First-principles data

cubic Cs₂TaBr₆ in Fm-3m, no. 225, neutral cesium vacancy (VCs), relative to the pure elements, supercell of 36 atoms / PBEsol / formation energy: 2.4 eV
tetragonal Pt₅InGe in P4/mmm, no. 123, neutral platinum vacancy (VPt) (12-fold site), relative to the pure elements, supercell of 28 atoms / HSE06 (remark: doubtful: it includes the strain energy of another functional's geometry) / formation energy: 1.0 eV